| crystal | symmetry | case | functional | result |
|---|---|---|---|---|
| In4Se3S | - | nanosheet | r2SCAN | length of lattice vector a 3.997 Å; lattice constant b 6.920 Å; mean nearest-neighbor separation 2.605 Å; height difference Δz between the highest and lowest atoms 5.367 Å; average nearest-neighbor distance around Se (CN = 3) 2.644 Å |
| monoclinic Mn2Fe4PdNi5 | P2/m | - | PBEsol | length of lattice vector a 5.014 Å; lattice constant b 3.567 Å; c lattice constant 7.935 Å |
| Bi2O2Se | I4/mmm | S substituting for Se, 1 in 5 | HSE06 | length of lattice vector a 3.866 Å; c lattice constant 12.19 Å; ⟨dNN⟩ (dopant site, 20-fold coordination) 3.518 Å; relative change in mean atomic volume -0.952 % |
| rhombohedral strontium zinc oxide (SrZnO2) | R-3m | N at the O position (N_O), 1/14 substitution | r2SCAN | length of lattice vector a 3.824 Å; c lattice constant 18.02 Å; average distance from the impurity site to its closest neighbour 1.782 Å; relative change in mean atomic volume 0.680 % |
| monoclinic Ca2O2Cl3 | C2/m | - | r2SCAN | length of lattice vector a 12.40 Å; lattice constant b 4.038 Å; c lattice constant 6.180 Å; ρ 2.372 g/cc; mean nearest-neighbor separation 2.239 Å; lattice angle β of the conventional cell 98.70 ° |
| WCo | P63/mmc | Al substituting for Co, 1 in 18 | r2SCAN | length of lattice vector a 4.804 Å; c lattice constant 7.779 Å; ⟨dNN⟩ (dopant site, 12-fold coordination) 2.631 Å; relative change in mean atomic volume 0.724 % |
| triclinic Zr5TaAsN5 | P1 | middle impurity pair | r2SCAN | length of lattice vector a 6.525 Å; lattice constant b 6.570 Å; c lattice constant 8.625 Å; closest separation of the As atom pair 3.151 Å |
| tetragonal Ba2Ti2O5 | P4/mmm | - | PBEsol | length of lattice vector a 3.953 Å; c lattice constant 8.052 Å; ρ 5.944 g/cc; mean nearest-neighbor separation 2.146 Å; average nearest-neighbor distance around Ba (CN = 8) 2.803 Å |
| hexagonal scandium arsenide (ScAs) | P63/mmc | - | r2SCAN | length of lattice vector a 3.865 Å; c lattice constant 12.93 Å |
| PdIn | Pm-3m | Cr substituting for Pd, 1 in 16 | r2SCAN | length of lattice vector a 3.274 Å; ⟨dNN⟩ (dopant site, 8-fold coordination) 2.889 Å; relative change in mean atomic volume 0.610 % |
| Rb3Na2AuSb2 | R-3m | Bi substituting for Sb, 1 in 8 | r2SCAN | length of lattice vector a 5.809 Å; c lattice constant 28.40 Å; average distance from the impurity site to its closest neighbour 2.765 Å; relative change in mean atomic volume 0.615 % |
| tetragonal CoAlGe | P4/nmm | Sn at the Ge position (Sn_Ge), 1/8 substitution | r2SCAN | length of lattice vector a 3.956 Å; c lattice constant 5.519 Å; ⟨dNN⟩ (dopant site, 10-fold coordination) 2.734 Å; relative change in mean atomic volume 2.337 % |